Simulation summary

boron trioxide (B2O3) [Imm2] by HSE06 => theoretical smallest valence-to-conduction band separation at the same k-point 8.53 eV
Sr2Y2Se5 [C2/m], spin-unpolarized by r²SCAN => theoretical smallest valence-to-conduction band separation at the same k-point 2.31 eV
Y2Cr3S12 [P-1] by HSE06 => theoretical smallest valence-to-conduction band separation at the same k-point 0.98 eV, crystal density 3.39 g cm⁻³, energy relative to the most stable decomposition products 153 meV/atom
Al3O4(OH) [C2] by HSE06 => theoretical smallest valence-to-conduction band separation at the same k-point 8.01 eV